Calculations on the Al<sub>3</sub>CuNb<sub>2</sub>(10-10) surface (P6<sub>3</sub>/mmc, no. 194) (13.3 Å thick film) with r²SCAN+rVV10 yield a work function of 4.26 eV.
With DFT-r2SCAN, we obtain for a V<sub>K</sub><sup>×</sup> center in CuAuK<sub>4</sub>As<sub>2</sub> (C2/m, no. 12) (32-site supercell, all Δμ = 0 relative to the elemental phases) an E<sub>form</sub> of 1.42 eV.
With HISS, we obtain for CuAgBaSb<sub>2</sub> (P4/nmm, no. 129) a calculated electronic band gap of 0.00 eV.
Calculations on the Co<sub>3</sub>Fe<sub>2</sub>Mn(010) surface (Cmmm, no. 65) (6.0 Å thick film) with DFT-PBEsol yield an average nearest-neighbor distance of 2.379 angstrom, a z<sub>max</sub> − z<sub>min</sub> of the slab's atomic positions of 4.026 angstrom and a shortest interatomic distance of 2.347 angstrom.
With DFT-HSE06, we obtain for the Cd<sub>3</sub>Se<sub>2</sub>Te(010) surface (Cc, no. 9) (3.8 Å thick film) a calculated electronic band gap of 2.54 eV.
Calculations on a film with its surfaces parallel to the (101) planes of Th<sub>2</sub>Ge (about 12 Å thick, with tin in place of the outermost germanium) with DFT-r2SCAN yield a near-Fermi-level density of states (DOS, window half-width ≈ 0.2 eV) of 1.011 states/eV per atom.
Calculations on an O<sub>F</sub> center in Cs<sub>4</sub>HF<sub>3</sub> (Pm-3m, no. 221) (substituted fraction x = 1/12) with DFT-PBEsol (remark: doubtful: the moment doesn't fit the electron count, so bands are partly filled on this k-mesh) yield a M<sub>tot</sub> per cell of 0.563 μ_B and a largest atomic spin magnetic moment of 0.527 μ_B.
Calculations on the (110) surface of Ta2VFe (P4/mmm) (8.7 Å film) with DFT-PBEsol yield a work function of 4.61 eV.